{"formula": "Pb2CdSnSe4", "sg": "R-3m", "xc": "r2SCAN", "heat of formation [eV atom⁻¹]": -0.60}
{"formula": "AgMnSi", "sg": "P4/nmm", "xc": "r2SCAN", "mass density [g cm⁻³]": 7.012, "average nearest-neighbor distance ⟨dNN⟩ [Å]": 2.445, "unit-cell parameter a [Å]": 3.830, "cell parameter along the c axis [Å]": 6.164, "⟨d⟩ from the Ag site to its 9 NNs [Å]": 2.822}
{"formula": "Cr8InGa", "sg": "P4/m, No. 83", "case": "+3% shear strain between [110] and [001]", "xc": "PBEsol", "magnetization M [μB/atom]": 0.00}
{"formula": "ScIn3Se4Te2", "sg": "Cm, No. 8", "xc": "PET-OMat-S+D3(BJ) (machine-learned potential)", "average volume per atom [Å3/atom]": 28.8}
{"formula": "TaNb4", "sg": "I4/m", "xc": "r2SCAN", "electronic DOS in a window of about ±0.2 eV centered on the Fermi energy [states/eV per atom]": 1.400}
{"formula": "Li4Au3Sb", "sg": "I4/mmm, No. 139", "xc": "BEEF-vdW", "heat of formation [eV atom⁻¹]": -0.54}
{"formula": "Zn8SeS3Te4", "sg": "C2, No. 5", "xc": "PET-OMat-S (machine-learned potential)", "arithmetic mean of the Voigt and Reuss shear moduli [GPa]": 25.33, "Young's modulus E in the Hill approximation [GPa]": 65.43, "Poisson's ratio (Voigt–Reuss–Hill average)": 0.292, "polycrystalline longitudinal sound velocity [km s⁻¹]": 4.142, "polycrystalline transverse sound velocity [km s⁻¹]": 2.246, "Debye temperature (elastic) [K]": 255.2}
{"formula": "Mn3Al4", "sg": "I4/mmm", "xc": "PET-OMat-S (machine-learned potential)", "lowest q = 0 optical phonon frequency ν_opt (minus sign if imaginary) [cm⁻¹]": 144.3}
{"formula": "Pb3SnSeTe2S", "sg": "Pmm2", "case": "+1.6% biaxial strain in the (001) plane", "xc": "rMS-RPBEl", "calculated Eg^dir [eV]": 0.180}
{"formula": "GeClI", "sg": "Pnma, No. 62", "xc": "rev-vdW-DF2", "electron band mass [m_e]": 0.42}
{"formula": "In2PbMnCl6", "sg": "R-3, No. 148", "xc": "HSE06+BSE", "binding energy of the lowest zero-momentum exciton [eV]": 0.619, "n at 589 nm including e–h interaction": 2.219}
{"formula": "CsAlS2", "sg": "Immm, No. 71", "case": "at 8 GPa", "xc": "LDA", "average volume per atom [Å3/atom]": 22.4}
{"formula": "CdSnBr6", "sg": "P-3, No. 147", "xc": "r2SCAN", "mass density [g cm⁻³]": 4.571, "average nearest-neighbor distance ⟨dNN⟩ [Å]": 2.648, "unit-cell parameter a [Å]": 6.866, "cell parameter along the c axis [Å]": 18.97}
{"formula": "FeNb2S6", "sg": "Cm, No. 8", "case": "-0.8% uniaxial strain along [010]", "xc": "r²SCAN+D3(BJ)", "remark": "doubtful: two programs disagree under rVV10", "directionally averaged hole effective mass (harmonic mean) [m_e]": 3.347}
{"formula": "gamma-indium(II) selenide", "sg": "R3m, No. 160", "case": "-2.4% biaxial strain in the (10-10) plane", "observed": "unstrained InSe (γ, R3m): band gap = 1.25 eV (single crystal, 298 K, PL peak energy, exfoliated multilayer flake about 20 nm thick, photoluminescence)", "xc": "HSE06+D3", "calculated VBM–CBM gap [eV]": 1.16}
{"formula": "TaWMo2S8", "sg": "P3m1, No. 156", "xc": "r2SCAN", "remark": "doubtful: it includes the strain energy of another functional's geometry", "heat of formation [eV atom⁻¹]": -1.02}